DFT results

Calculations on CrO6TiW (P4_2nm, no. 102) with r2SCAN+U and HSE06 (remark: signs depend on the cell's orientation) yield a piezo coefficient d15 of 1.4 pC/N, a piezo coefficient d31 of 0.4 pC/N and a piezo coefficient d33 of 1.1 pC/N.
With r2SCAN and PBEsol+U, we obtain for CuCrS2 (copper chromium disulfide) (R3m, no. 160) (remark: signs depend on the cell's orientation) a piezo coefficient d15 of 1.6 pC/N, a piezo coefficient d22 of -1.6 pC/N, a piezo coefficient d31 of 0.6 pC/N and a piezo coefficient d33 of -1.9 pC/N.
With DFT-r2SCAN, we obtain for MgS3Zn2 (Imm2, no. 44) (remark: signs depend on the cell's orientation) a piezo coefficient d15 of -5.4 pC/N, a piezo coefficient d24 of 4.9 pC/N, a piezo coefficient d31 of -1.8 pC/N, a piezo coefficient d32 of 2.4 pC/N and a piezo coefficient d33 of -0.6 pC/N.
With r2SCAN+U and HSE06, we obtain for NiO8V3 (P1, no. 1) (remark: signs depend on the cell's orientation) a piezo coefficient d31 of 1.2 pC/N, a piezo coefficient d32 of -1.2 pC/N, a piezo coefficient d33 of 3.8 pC/N, a piezo coefficient d34 of -4.5 pC/N, a piezo coefficient d35 of 0.9 pC/N and a piezo coefficient d36 of 2.6 pC/N.